* Ta5Nb5C2N3 [P3m1, trigonal]: rev-vdW-DF2 density of states within about 0.4 eV of the Fermi level 0.402 states/eV per atom